Simulation summary

ωB97X-D3(BJ) predicts that an intermediate of the gas-phase ligand exchange PtH(MeCp)(CH3)2 + AlH3 → PtH2(MeCp)(CH3) + AlH2(CH3) (S = 0, new bonds formed and old bonds not yet broken) has a r_Al–C (bond formed during the reaction) of 2.21 Å and an Al-C Mayer bond order (bond formed by the reaction) of 0.48.
ωB97X-D3(BJ) gives the reactant complex of the gas-phase ligand exchange AlH(CH3CH(CH3)O)(CH3) + AlH3 → AlH2(CH3CH(CH3)O) + AlH2(CH3) (singlet) an Al–C distance (bond broken in the reaction) of 1.95 Å, an Al–C Mayer BO (bond cleaved in the reaction) of 1.11, an Al–H distance (bond broken in the reaction) of 1.74 Å, an Al–H Mayer BO (bond cleaved in the reaction) of 0.49, a r_Al–H (bond formed during the reaction) of 1.76 Å and an Al-H Mayer bond order (bond formed by the reaction) of 0.45.
r2SCAN predicts that the Al-C pair (Al on Si's site and C off-centre on a vacant Ni site) in nickel monosilicide (Pnma, orthorhombic) (isostructural with MnP, 96 atomic sites per supercell) has an Al–C separation in the most stable configuration found of 2.17 Å.
ωB97X-D3(BJ) predicts that Al(C$_2$H$_5$)$_3$ + HBr → Al(C$_2$H$_5$)$_2$Br + C$_2$H$_6$ (gas-phase protonolysis) has a r(Al–C) of the reacting bond in the first reactant of 1.96 Å, an Al–C Mayer bond order in the first reactant (reacting bond) of 1.03, a q(Al) (Hirshfeld, reactant 1) of 0.57 e, a second reactant's reacting H–Br bond length of 1.42 Å and a Mayer bond order (MBO) of the reactive H–Br bond in the second reactant of 0.99.